First-principles data

## tetragonal niobium monophosphide (I4_1md), free-standing 0.67 nm thick (100) film, 4 atomic layers thick, top surface covered by an ordered chlorine overlayer at 2.6 atoms nm⁻²
PBEsol on rescaled r2SCAN geometries results
remark: not checked against measurements
energy of adsorption per chlorine atom from 1/2 Cl2, negative when bound, neglecting zero-point vibrations: -3.77 eV

## Ag (Fm-3m), free-standing 1.19 nm thick (111) film, 5 atomic layers, with 6.9 Cl atoms/nm² adsorbed in an ordered layer on the top face
PBEsol on rescaled r2SCAN geometries results
remark: not checked against measurements; the adsorbed atoms are so close that they probably repel and overlap
energy of adsorption per chlorine atom from 1/2 Cl2, negative when bound, neglecting zero-point vibrations: -1.08 eV